Computed values

crystal; theory; remark; formation energy (against CH4(g), NH3(g) and H2(g)) [eV]
CHNH₂ on Co(0001); rev-vdW-DF2; this method missed its lab check; 1.08